Computed values

[rev-vdW-DF2//r2SCAN+rVV10] initially bare Cu(100), after adsorbing 3.9 O per nm², removal of one surface atom as Cu(g), 1.01 nm² cell (remark: not checked against measurements; an upper bound): lowest removal energy found among the sites, with any ligands supplied by the surface = 4.13 eV
[RPBE] Rh in Fm3̄m, under [110] uniaxial tensile stress (remark: not checked against measurements): critical engineering strain εc at peak tensile stress = 10 %
[LAK + Boltzmann transport with a constant mean free path] Au₃Cd in Pm3̄m, structure optimized with r2SCAN (remark: the same calculation in r2SCAN missed its lab check): Hall carrier density at 295 K from the absolute value of the average Hall coefficient = 11.9 ×10²² cm⁻³, μH/λ at 295 K (mean free path λ in nm) = 0.608 cm²/Vs
[HISS + transition-state theory with r2SCAN prefactors] H interstitial in an amorphous In-Ga mixed oxide (In:Ga = 3:1 by moles of metal), 180-atom supercell, sample 6 (remark: a learned potential made the glass; the activation energy is too high, to judge by measurements; the highest saddle's energy is only estimated): log10 of the defect diffusion coefficient in cm²/s for charge state +1 at 100 °C = -15.8, log10 of the defect diffusion coefficient in cm²/s for charge state +1 at 200 °C = -12.9, log10 of the defect diffusion coefficient in cm²/s for charge state +1 at 300 °C = -11.0, log10 of the defect diffusion coefficient in cm²/s for charge state +1 at 400 °C = -9.6